DFT results

## (101) surface of α-cristobalite SiO2 with 4.9 fluorine atoms per square nanometer, etch step (*O)3SiF + HF(g) + NH3(g) → (*O)2SiF2 + *OH + NH3(g) (HF breaking the Si-O back bond, with NH3 as the proton's relay), lateral cell size: 1.63 nm²
r2SCAN+rVV10 results
change in the cell's outward dipole (after the step, with any gaseous product gone, from the surface before the step): 0.08 e Å

## (0001)-oriented 4H-SiC in which every outermost silicon atom carries one hydrogen atom, etch step (*C)3SiH + Br(g) → (*C)3Si• + HBr(g) (Br• taking H), lateral cell size: 0.98 nm²
r2SCAN+rVV10 results
remark: on the hexagonally stacked one of this polytype's two terraces
change in the cell's outward dipole (after the step, with any gaseous product gone, from the surface before the step): -0.01 e Å

## (0001) face of beta-Si3N4 carrying 6.0 OH and 6.0 NH groups per square nanometer, etch step (*N)2SiF2 + H2O(g) → (*N)SiF2(OH) + *NH (H2O breaking the Si-N back bond; once the site has reacted with 1 HF; the site also has a dative bond to *NH2), lateral cell size: 1.50 nm²
r2SCAN+rVV10 results
remark: the surface is metastable, as it has a lower form
change in the cell's outward dipole (with the products adsorbed, from the surface before the step): -0.03 e Å

## F/Si(100)-(2×1) with F-Si-Si-F dimers, etch step (*Ge)(*Si)SiF2 + HF(g) → (*Ge)SiF3 + *SiH (HF breaking the Si-Si back bond; once the site has reacted with 1 F2; Ge in place of one of the site's Si neighbours), lateral cell size: 1.18 nm²
r2SCAN+rVV10 results
change in the cell's outward dipole (at the transition state, from the surface before the step): 0.02 e Å
Hirshfeld charge of the reacting F atom (at the transition state): -0.06 e
Hirshfeld charge of the reacting H atom (at the transition state): 0.07 e
change in the cell's outward dipole (with the products adsorbed, from the surface before the step): 0.00 e Å

## Si0.5Ge0.5(100)-(2×1), with one H on each dimer atom, etch step (*GeH)(*Si)2Si(OH) + H2O(g) → (*Si)2Si(OH)2 + *GeH2 (H2O breaking the Si-Ge dimer bond), at the Si that starts bonded to O at 1.66, Si at 2.35, Si at 2.36 and Ge at 2.47 Å, whose 2.47 Å bond breaks, 1.22 nm² cell
r2SCAN+rVV10 results
remark: one random arrangement of the alloy
change in the cell's outward dipole (at the transition state, from the surface before the step): 0.32 e Å
Hirshfeld charge of the reacting Ge atom (at the transition state): -0.05 e
Hirshfeld charge of the reacting Si atom (at the transition state): 0.24 e
Hirshfeld charge of the reacting O atom (at the transition state): -0.13 e
Hirshfeld charge of the reacting H atom (at the transition state): 0.14 e
change in the cell's outward dipole (with the products adsorbed, from the surface before the step): -0.03 e Å

## OH-terminated amorphous Ta2O5 (4.7 OH nm⁻²), etch step *Ta + *OH + HF(g) → *Ta-F + H2O(g) (HF turning OH into H2O), at a site with one Ta that starts bonded to O at 1.88, O at 1.93, O at 1.98, O at 2.01, O at 2.02 and O at 2.14 Å, 1.27 nm² cell
r2SCAN+rVV10 results
remark: one patch of a glass that a learned potential made; the surface is metastable, as it has a lower form
change in the cell's outward dipole (after the step, with any gaseous product gone, from the surface before the step): -0.22 e Å

## hydroxylated monoclinic ZrO2(001), with 7.5 bridging OH per nm², etch step *Zr + *OH + HBr(g) → *Zr-Br + H2O(g) (HBr turning OH into H2O), lateral cell size: 1.07 nm²
r2SCAN+rVV10 results
change in the cell's outward dipole (after the step, with any gaseous product gone, from the surface before the step): -0.31 e Å

## bare Ge(100), with buckled dimers (p(2×2)), etch step CH2F2(g) → CH2F (on 1 Ge) + F (on 1 Ge) (CH2F2 breaking its C-F bond), 1.28 nm² cell
r2SCAN+rVV10 results
change in the cell's outward dipole (at the transition state, from the surface before the step): 0.05 e Å
Hirshfeld charge of the reacting Ge atom (at the transition state): 0.12 e
Hirshfeld charge of the reacting C atom (at the transition state): 0.15 e
Hirshfeld charge of the reacting F atom (at the transition state): -0.17 e
change in the cell's outward dipole (with the products adsorbed, from the surface before the step): -0.20 e Å

## bare wurtzite ZnO(10-10), etch step CH3F(g) → CH3 (on 1 O) + F (on 2 Zn) (CH3F breaking its C-F bond), 1.34 nm² cell
r2SCAN+rVV10 results
change in the cell's outward dipole (with the products adsorbed, from the surface before the step): 0.01 e Å

## monolayer MoS2, with one top S in 16 missing, etch step Br2(g) → Br (held as an anion, near the surface but with no covalent bond to it) + Br (on 3 Mo) (Br2 breaking its Br-Br bond), lateral cell size: 1.40 nm²
r2SCAN+rVV10 results
change in the cell's outward dipole (with the products adsorbed, from the surface before the step): -0.68 e Å

## AlN(0001) with 75% of the top-layer Al atoms terminated by NH2 and 25% by NH3, etch step *Al + *NH2 + HF(g) + HF(g) → *Al-F + HF(g) + NH3(g) (HF turning NH2 into NH3, with a second HF as the proton's relay), lateral cell size: 1.00 nm²
r2SCAN+rVV10 results
remark: the polar slab has an unscreened field
change in the cell's outward dipole (after the step, with any gaseous product gone, from the surface before the step): -0.21 e Å

## bare amorphous InGaZnO4, etch step *GaBr2 + HBr(g) → *GaBr2-Br + H (on 1 Br) (HBr splitting its H-Br bond; once the site has reacted with 2 HBr), at a site with one Ga that starts bonded to O at 1.86, O at 1.96, O at 2.01, O at 2.03 and Br at 2.36 Å, 1.16 nm² cell
r2SCAN+rVV10 results
remark: one patch of a glass that a learned potential made; the path only exchanges a proton, and ends with the molecule whole; the reference surface relaxed to a lower form; the site starts with other ligands than the equation's
change in the cell's outward dipole (at the transition state, from the surface before the step): 0.00 e Å